At the r2SCAN level, a defect pair of B at the Ge position and a Si vacancy in zincblende Si0.5Ge0.5 (an ordered alloy, charge +1, C3v symmetry, local vibrational mode: the 3rd highest of 4, in a phonon gap) shows a squared amplitude of the normalized mass-weighted eigenvector on a nearby Ge atom (3rd largest value among 3 such atoms) of 0.06 and a vibration angle of the defect's B atom from a ⟨111⟩ direction of 1 deg.
At the r2SCAN level, a defect pair of antisite C on the Si sublattice and an interstitial H atom in 3C-SiC [F-43m, No. 216] (3C polytype, charge 0, C3v symmetry, local vibrational mode: the highest of 5, mainly a stretch of C-H) shows a kinetic energy distribution (KED) fraction for the H atom in the defect of 0.93, a mode KE fraction on one C (1.10 Å from defect H) of 0.07 and a vibration angle of the defect's H atom from a ⟨111⟩ direction of 0 deg.
At the r2SCAN level, a defect pair of N at the O position and Y at the Zr position in monoclinic ZrO2 (charge +4, at a 3-fold site of O, C1 symmetry, local vibrational mode: the highest of 3, mainly a stretch of O-N) (remark: the structure may be metastable in r2SCAN) shows a kinetic energy distribution (KED) fraction for the N atom in the defect of 0.56, a mode kinetic energy fraction on O at 1.25 Å from the defect's N of 0.41 and a mode kinetic energy fraction on O at 1.27 Å from the defect's N of 0.03.
According to r2SCAN, Al on Zn's site next to Mg on Zn's site in wurtzite ZnO [P63mc] (charge +1, Cs symmetry, local vibrational mode: the 2nd highest of 9) has a kinetic energy distribution (KED) fraction for the Al atom in the defect of 0.40, a fraction of the mode's kinetic energy on an O atom 1.79 Å from the defect's Al (largest fraction among 4 such atoms) of 0.23, a mode kinetic energy fraction on O at 1.79 Å from the defect Al atom (2nd highest value among 4 such neighbors) of 0.16, a fraction of the mode's kinetic energy on an O atom 1.79 Å from the defect's Al (3rd largest fraction among 4 such atoms) of 0.11, a 4th largest fractional contribution to the kinetic energy of the mode among the 4 oxygen atoms 1.79 Å from the defect's aluminum atom of 0.04 and a polar angle θ of the displacement relative to c (defect Al) of 70 deg.
At the r2SCAN level, N on P's site next to Si on Ga's site in zinc-blende GaP [F-43m] (charge -1, Cs symmetry, local vibrational mode: the 4th highest of 8, in a phonon gap) shows a higher of the kinetic energy distribution (KED) fractions for the 2 phosphorus atoms 2.43 Å from the defect's silicon of 0.23, a fraction of the mode's kinetic energy on a P atom 2.43 Å from the defect's Si atom (smaller fraction of 2 such atoms) of 0.19, a kinetic energy distribution (KED) fraction for the Si atom in the defect of 0.18, a fractional contribution of a nearby phosphorus atom to the kinetic energy of the mode (greater of 2 such contributions) of 0.05 and a fraction of the mode's kinetic energy on a nearby P atom (smaller contribution of 2 such atoms) of 0.03.
At the r2SCAN level, Si on In's site next to a vacancy of In in CuAu-I ordered InGaAs2 [P-4m2] (In and Ga in alternate (001) planes (the real alloy is mostly random), charge -1, Cs symmetry, local vibrational mode: the 2nd highest of 3) shows a kinetic energy distribution (KED) fraction for the Si atom in the defect of 0.83, a mode kinetic energy fraction on As at 2.43 Å from the defect's Si of 0.06, a fractional contribution to the mode's kinetic energy from the larger contributor of 2 arsenic atoms 2.44 Å from the defect's silicon of 0.05, a kinetic energy distribution (KED) fraction for the more weakly contributing of 2 As atoms located 2.44 Å from the defect Si of 0.04 and a polar angle θ of the displacement relative to c (defect Si) of 8 deg.
At the r2SCAN level, a defect pair of an O interstitial and an O interstitial in cubic In2O3 (charge -2, C1 symmetry, local vibrational mode: the 5th highest of 5) (remark: may lie within the host's longitudinal optical band) shows a fraction of the mode's kinetic energy on one O atom 2.64 Å from the defect O atom of 0.24, a mode localization (kinetic energy fraction) on the defect's O atom closest to In of 0.12, a fractional contribution to the mode kinetic energy from an O atom in the neighbourhood of the defect of 0.06 and a fraction of the mode's kinetic energy on one O atom 2.63 Å from the defect O atom of 0.05.
At the r2SCAN level, a defect pair of C at the S position and C at the S position in tungstenite (WS2) [P63/mmc, No. 194] (2H polytype, at the measured lattice, charge -1, D3h symmetry, local vibrational mode: the 4th highest of 5, shared by the defect's C and C) shows a KE(C)/KE(mode) for one of the defect's two C atoms of 0.43, a modal KE fraction on the other defect C of 0.43, a mode KE fraction on one W at 2.03 Å from defect C (max. of 3 values) of 0.03, a fraction of the mode's kinetic energy on a W atom 2.03 Å from the defect's C atom (2nd largest fraction among 3 such atoms) of 0.03, a fraction of the mode's kinetic energy on a W atom 2.03 Å from the defect's C atom (3rd largest fraction among 3 such atoms) of 0.03 and an inclination to the c axis of the motion of one atom of the defect's carbon pair of 0 deg.
At the r2SCAN level, a defect pair of Si at the B position and an interstitial H atom in c-BAs (charge 0, C3v symmetry, local vibrational mode: the highest of 4, mainly a stretch of Si-H) shows a kinetic energy distribution (KED) fraction for the H atom in the defect of 0.98, a mode KE fraction on one Si (1.53 Å from defect H) of 0.02 and a vibration angle of the defect's H atom from a ⟨111⟩ direction of 0 deg.
At the r2SCAN level, a defect pair of Cl at the S position and N at the S position in 2H-MoS2 (2H polytype, at the measured lattice, charge 0, C3v symmetry, local vibrational mode: the 2nd highest of 3) shows a kinetic energy distribution (KED) fraction for the N atom in the defect of 0.86, a fractional contribution to the mode kinetic energy from a Cl atom in the neighbourhood of the defect of 0.04, a mode KE fraction on one Mo at 1.99 Å from defect N (max. of 3 values) of 0.03, a fraction of the mode's kinetic energy on a Mo atom 1.99 Å from the defect's N atom (2nd largest fraction among 3 such atoms) of 0.03, a fraction of the mode's kinetic energy on a Mo atom 1.99 Å from the defect's N atom (3rd largest fraction among 3 such atoms) of 0.03 and a polar angle θ of the displacement relative to c (defect N) of 1 deg.
At the r2SCAN level, a defect pair of B at the Ga position and Li at the Ga position in hexagonal GaN (charge -1, C1 symmetry, local vibrational mode: the 2nd highest of 9) (remark: may lie within the host's longitudinal optical band) shows a kinetic energy distribution (KED) fraction for the more weakly contributing of 2 N atoms located 1.96 Å from the defect Li of 0.03 and a polar angle θ of the displacement relative to c (defect B) of 38 deg.
At the r2SCAN level, a defect pair of F at the O position and Si at the Y position in cubic Y2O3 (charge -1, C1 symmetry, local vibrational mode: the 2nd highest of 2, mainly a stretch of O-Si) shows a mode kinetic energy fraction on O at 1.72 Å from the defect's Si of 0.63, a kinetic energy distribution (KED) fraction for the Si atom in the defect of 0.26, a mode kinetic energy fraction on O at 1.71 Å from the defect's Si of 0.02 and a vibration angle of the defect's Si atom from a ⟨110⟩ direction of 19 deg.